Within PBEsol, TiO (P-62m) (-1.6% biaxial strain in the (10-10) plane) (remark: without LO-TO splitting) is found to have a highest Γ-point phonon frequency of 603 1/cm.
Within PBEsol, Co$_3$CuAl$_2$ (P4mm) (+1.5% (001) biaxial strain) (remark: without LO-TO splitting) is found to have a highest Γ-point phonon frequency of 346 1/cm.